Simulation summary

PBEsol on HSE06 geometries run on low quartz (silicon(IV) oxide), hydrogen-vacancy pair (H_i–Va_Si), charge 0, spin 1/2, about C1 symmetry, nucleus: Si with 4 O at 1.60 to 1.61 Å, 4.09 Å from the atom with the most spin (remark: the isotropic part lacks core polarization) finished: isotropic ²⁹Si hyperfine coupling a = -0.56 MHz, axial ²⁹Si hyperfine coupling b (A∥ = a + 2b) = -0.25 MHz
r2SCAN run on a-InGaZnO4 obtained at a quenching rate of 3 K ps⁻¹, O atom (bonded to 1 In and 2 Ga; to 1 In, 2 Ga and 1 Zn without the defect; 2.42 Å from the defect) at an O vacancy (charge 0; the missing O was bonded to 1 In and 2 Ga; nearest metals Ga at 1.7 Å, In at 1.9 Å, Ga at 2.4 Å, In at 3.3 Å and Ga at 3.4 Å) (remark: such values missed their lab check; a learned potential made the glass) finished: quadrupole coupling C_Q of ¹⁷O = 3.90 MHz, field-gradient asymmetry η = 0.61